First-principles data

CdCN2 (R-3m), -1.6% biaxial strain in the (0001) plane
functional: HSE06
remark: doubtful
hole mass (harmonic mean over directions): 0.818 m_e